Calculated properties

At the hybrid DFT (HSE06) level, rhombohedral Co1 Pd2 Pt1 Se6 [R-3] shows a formation energy per atom of -0.26 eV/atom.